Simulation summary

Calculations on Bi4S2TeSeCl4 (Cm) with LDA yield a calculated E<sub>gap</sub> of 1.1 eV.
Calculations on the (001) surface of K3WS4 (I-43m) (19.0 Å film) with WC (remark: doubtful: it includes the strain energy of another functional's geometry) yield a γ<sub>surf</sub> of 0.2 J m-2.